Simulation summary

| formula | space group | case | functional | remark | result |
|---|---|---|---|---|---|
| methylated amorphous SiO2 as a model for SiOCH, with 2.8 Si–CH3 nm⁻² and 1.4 OH nm⁻² | - | reaction O-H* + Hf(NMe2)4 → O-Hf(NMe2)3* + HNMe2 (Hf(NMe2)4 = tetrakis(dimethylamido)hafnium) at a full inhibitor layer of bis(dimethylamino)dimethylsilane (bound by SiMe2(NMe2)2 + H* → SiC4H12N* + C2H7N; 0.7 per nm²), 1.45 nm² surface unit cell, gas-phase pressure of 10 Pa | transition-state theory on rev-vdW-DF2//r2SCAN+rVV10 | not checked against measurements; from a constrained structure, not a true saddle; one patch of a glass that a learned potential made; the slab may have a lower form; the top may be a constrained point on the way into the layer; with estimated vibrations | log10 of the net rate per site in s⁻¹ at 150 °C, ignoring competing reactions -4.0; log10 of the net rate per site in s⁻¹ at 250 °C, ignoring competing reactions -4.3; log10 of the net rate per site in s⁻¹ at 350 °C, ignoring competing reactions -4.4 |
| the reaction Ru(C2H5)Cp(CO)2* + H* → RuCp(CO)2* + C2H6* on Ru(10-15) | - | - | harmonic transition-state theory on r2SCAN+rVV10//rev-vdW-DF2 | the same calculation in rev-vdW-DF2 missed its lab check on barriers; a much lower path may exist | log10 of the forward rate constant in s⁻¹ at 200 °C, per site at unit coverages -12.2; log10 of the forward rate constant in s⁻¹ at 300 °C, per site at unit coverages -7.6; log10 of the forward rate constant in s⁻¹ at 400 °C, per site at unit coverages -4.4; common logarithm of the rate constant of the back reaction in s⁻¹ per site, at 300 °C and unit coverages -21.8 |
| low-density a-InGaZnO4 model with ρ = 5.53 g·cm⁻³ | - | O atom (bonded to 2 In, 1 Ga and 1 Zn; 3.94 Å from the defect) at an O vacancy holding one H (charge -1; as H on metal; the missing O was bonded to 2 In and 1 Ga; nearest metals Ga at 2.0 Å, In at 2.6 Å, In at 2.9 Å, Ga at 2.9 Å and Zn at 3.3 Å) | r2SCAN meta-GGA | not checked against measurements; a learned potential made the glass; metals trap two of the electrons, and in HSE06 such forms are almost never as stable as charge +1; without the cell's charged background, about 0.2 eV higher per unit of positive charge; with the core hole its sign may differ | O 1s binding energy shift in the initial-state approximation, relative to the O mean in the pristine film 0.47 eV; initial-state O 1s core-level shift (CLS) from the same atom's binding energy in the pristine structure 0.05 eV |
| monoclinic HfO2 | P21/c | interstitial B, net spin 0 μB at charge -1 and 1 μB at charge -2 | HISS | one charge is never the lowest (negative U); such values missed their lab check | reorganization energy in charge state -1, from the optimized geometry of charge state -2 1.63 eV; HR factor, q = -1, starting at the q = -2 geometry 46; effective vibrational energy ħΩ of the charge -1 state along the -1/-2 configuration coordinate 31 meV; effective vibrational energy ħΩ of the charge -2 state along the -1/-2 configuration coordinate 34 meV |
| diamond cubic Si | Fd-3m, cubic | F_{i}-Au_{Si} associate, charge +2, Cs but nearly C3v symmetry, local vibrational mode: the only one, mainly a stretch of Si-F | RPBE at r2SCAN's lattice | - | vibrational wavenumber in the harmonic approximation using a cell with 64 sites and a single k point 771 cm-1 |
| freestanding corundum-type Al2O3 (α phase, R-3c) nanosheet with (0001) faces and a thickness of 8 cation layers | - | indices referred to a 4.8 × 4.8 × 13.0 Å cell, 1 × (2 N substituting for 3 O) per 20 Å² surface cell on each side | r2SCAN on r2SCAN+rVV10 geometries | not checked against measurements; it may have no barrier to the lower form; only metastable | surface energy per unit area (mean of both faces, relative to the crystal and free NH3 and H2O at 0 K) 8.21 J/m²; energy relative to the bulk α (corundum, R-3c) phase and free NH3 and H2O at 0 K 1250.7 meV per cation; formation energy from the clean slab per 2 N substituted for 3 O (NH3 consumed, H2O released, negative if exothermic) 7.667 eV; absolute vacuum-level difference between the two surfaces 1.21 eV |
| Mo(CH2CHCH2)(ads) → Mo(CH2CHCH)(ads) + H(ads) on the Mo(110) surface | - | - | rev-vdW-DF2 | this method missed its lab check | forward activation barrier from the adsorbed reactant 0.83 eV |